First-principles data

At the rev-vdW-DF2 level, a bilayer of GaSe-type GaInS2 (S-Ga-In-S from the bottom) on PtSe2 in AbC AccA stacking (bottom-up stacking notation, uppercase anions, strained into a commensurate 1×1 cell) (remark: not checked against measurements) shows a valence band maximum relative to the vacuum above of -5.989 eV and a conduction band minimum relative to the vacuum above of -4.755 eV.

At the rev-vdW-DF2 with spin-orbit coupling level, a 5-layer stack of H-MoTe2 in AbA CaC AbA BcB CaC stacking (stacking sequence read from the bottom up, capital letters denote anions) (remark: not checked against measurements) shows a valence band maximum relative to the vacuum above (at K) of -4.956 eV, a share of the valence band maximum on layer 1 from the bottom of 0.00 %, a share of the valence band maximum on layer 2 from the bottom of 0.00 %, a share of the valence band maximum on layer 3 from the bottom of 0.00 %, a share of the valence band maximum on layer 4 from the bottom of 2 % and a share of the valence band maximum on layer 5 from the bottom of 98 %.

According to rev-vdW-DF2, a PtSe2 monolayer on a polar single-layer CuGaP2Se6 substrate (√3×√3 PtSe2 on the Cu-free side of the 1×1 polar layer, rotated 30°, polar layer strained to match and polarized away from the interface) (remark: not checked against measurements) has a valence band maximum relative to the vacuum above of -5.778 eV and a conduction band minimum relative to the vacuum above of -5.295 eV.

According to rev-vdW-DF2 with spin-orbit coupling, parallel bilayer ZnBr2 (CdI2 prototype) in the laterally shifted AbC BcA stacking (stacking sequence read from the bottom up, capital letters denote anions) (remark: not checked against measurements) has a valence band maximum relative to the vacuum above (at Γ) of -6.978 eV, a share of the valence band maximum on layer 1 from the bottom of 50 %, a share of the valence band maximum on layer 2 from the bottom of 50 %, a conduction band minimum relative to the vacuum above (at M) of -3.947 eV, a share of the conduction band minimum on layer 1 from the bottom of 50 % and a share of the conduction band minimum on layer 2 from the bottom of 50 %.

According to rev-vdW-DF2 with spin-orbit coupling, the ZrS2/Al2Se3 heterobilayer with polar α-In2Se3-type Al2Se3 (1×1/1×1 stacking, polar layer strained to match, polarization pointing toward ZrS2 on its tetrahedral side) (remark: not checked against measurements; rough, as the gap is nearly or fully closed) has a valence band maximum relative to the vacuum above (at Γ) of -5.405 eV, a share of the valence band maximum on layer 1 from the bottom of 100 %, a share of the valence band maximum on layer 2 from the bottom of 0.00 %, a conduction band minimum relative to the vacuum above (at M) of -5.524 eV, a share of the conduction band minimum on layer 1 from the bottom of 1 % and a share of the conduction band minimum on layer 2 from the bottom of 99 %.

According to optB86b-vdW, a bilayer of HfSSe (S-Hf-Se from the bottom) on SnS2 in AbC AbC stacking (sites lettered from the bottom, anions in capitals, strained to a common lattice) (remark: not checked against measurements) has a valence band maximum relative to the vacuum above of -5.875 eV and a conduction band minimum relative to the vacuum above of -5.394 eV.

According to HSE06 on r2SCAN+rVV10 geometries, an AbC-AbC-stacked parallel CdI2 bilayer (stacking sequence read from the bottom up, capital letters denote anions) (remark: not checked against measurements) has a valence band maximum relative to the vacuum above (at 0.18 of the way from Γ to M) of -6.905 eV, a share of the valence band maximum on layer 1 from the bottom of 50 %, a share of the valence band maximum on layer 2 from the bottom of 50 %, a conduction band minimum relative to the vacuum above (at M) of -3.575 eV, a share of the conduction band minimum on layer 1 from the bottom of 50 % and a share of the conduction band minimum on layer 2 from the bottom of 50 %.

According to r²SCAN, NbOI2-type monolayer NbOI2 (biaxially strained by +1%, initialized in a polar state and then relaxed) (remark: not checked against measurements) has a valence band maximum relative to the vacuum above of -5.512 eV and a conduction band minimum relative to the vacuum above of -4.277 eV.

At the r²SCAN level, a SnS-type SiGeSeTe monolayer with Si and Te on top and Ge and Se on the bottom (initialized with a polar distortion and relaxed) (remark: not checked against measurements; another form is lower than the polar one) shows a valence band maximum relative to the vacuum above of -4.304 eV and a conduction band minimum relative to the vacuum above of -3.453 eV.

According to LDA, a pair of parallel-oriented MoGe2N4 septuple layers stacked AbBcBbA BcCaCcB from bottom to top (stacking sequence read from the bottom up, capital letters denote anions) (remark: not checked against measurements) has a valence band maximum relative to the vacuum above of -5.528 eV and a conduction band minimum relative to the vacuum above of -4.705 eV.

At the optB86b-vdW level, a bilayer of MoSiGeN4 (N-Ge-N-Mo-N-Si-N from the bottom) on WSi2N4 in AbBcBbA CaAbAaC stacking (bottom-up stacking notation, uppercase anions, strained into a commensurate 1×1 cell) (remark: not checked against measurements) shows a valence band maximum relative to the vacuum above of -4.764 eV and a conduction band minimum relative to the vacuum above of -3.910 eV.